Simulation summary

Calculations on zinc diarsenide (210) [No. 14] with DFT (r2SCAN) yield an E_surf of 0.5 J/m2.
With DFT (r2SCAN), we obtain for CaCu5-type Fe₅Y (303̄1) an E_surf of 2.0 J/m2.
With r2SCAN+rVV10, we obtain for Ag₇Ba₈NaTe₈F₈ (100) [No. 119] an E_surf of 0.7 J/m2.
Calculations on the (001) surface of Cr7C3 [Pnma] (no spin) with DFT-PBEsol yield an E_surf of 3.3 J/m2.
Calculations on PtNdSi (112) [No. 109] with DFT (r2SCAN) yield an E_surf of 1.2 J/m2.
With DFT (r2SCAN), we obtain for V₇Ge (201) [No. 200] an E_surf of 2.8 J/m2.
Calculations on Er₂SrSe₄ (101) [No. 62] with r2SCAN+rVV10 yield an E_surf of 0.8 J/m2.
With r2SCAN+rVV10, we obtain for the (10-17) surface of NaRhSe2 [R-3m] an E_surf of 0.7 J/m2.
With DFT (r2SCAN), we obtain for HgCu₂SiS₄ (230) [No. 31] (remark: perhaps lowered by a distortion) an E_surf of 0.3 J/m2.
With DFT (r2SCAN), we obtain for Dy₄Te₃S₄ (131) [No. 12] an E_surf of 0.5 J/m2.
Calculations on GaCoMn (001) [No. 107] with DFT (r2SCAN) yield an E_surf of 1.5 J/m2.
Calculations on RhCo₂Mn₃As₃ (140) [No. 38] with DFT (r2SCAN) yield an E_surf of 1.2 J/m2.
Calculations on ordered CuBSe₁.₅S₀.₅ (111̄) [No. 5] with DFT (r2SCAN) yield an E_surf of 0.3 J/m2.
With DFT (r2SCAN), we obtain for Ti₈CN₂ (100) [No. 12] an E_surf of 2.0 J/m2.
With r2SCAN+rVV10, we obtain for Heusler InZrAu₂ (111) an E_surf of 1.3 J/m2.
With DFT (r2SCAN), we obtain for AgPt₅Si (111) [No. 123] an E_surf of 1.6 J/m2.
With DFT (r2SCAN), we obtain for the (0001) surface of Ba3Sr2Ta4O15 [P-3m1] an E_surf of 0.9 J/m2.
Calculations on the (103) surface of ThW2Si2C [P4/mmm] with r2SCAN+rVV10 yield an E_surf of 2.3 J/m2.
With r2SCAN+rVV10, we obtain for Ag₂KSbS₄ (001) [No. 121] (remark: may be polar) an E_surf of 0.7 J/m2.
With DFT (r2SCAN), we obtain for BeRu₂Nb (100) [No. 225] an E_surf of 2.7 J/m2.
Calculations on InRbTe₂ (100) [No. 140] with r2SCAN+rVV10 yield an E_surf of 0.3 J/m2.
With DFT (r2SCAN), we obtain for Ti₇ReC₁₆O₄₈ (1̄11) [No. 2] an E_surf of 0.5 J/m2.
Calculations on the (101) surface of Ga2SiSe [I-42d] with DFT (r2SCAN) (remark: may be polar) yield an E_surf of 0.8 J/m2.
With DFT (r2SCAN), we obtain for Sn₂Pd₂Sc (101) [No. 59] an E_surf of 1.0 J/m2.